First-principles data

| Crystal | Symmetry | System | Theory | Remark | Energy of formation [eV] |
|---|---|---|---|---|---|
| ordered Cd0.5Zn0.5Te | R3m | point defect Zn_Te (q = 0) (next to 1 Cd and 3 Zn), biaxial ε_∥ = -3% in (0001) ({111} in cubic indices), 28 atoms/cell, μ_i from the pure elements | LDA | doubtful: it includes the strain energy of another functional's geometry | 3.61 |
| ordered Mg0.125Zn0.875O | I-42m | point defect V_Zn (q = 0) (site 2 of 3), supercell size: 32 atoms, reference: pure elements | r2SCAN+D3(BJ)-ATM | - | 6.13 |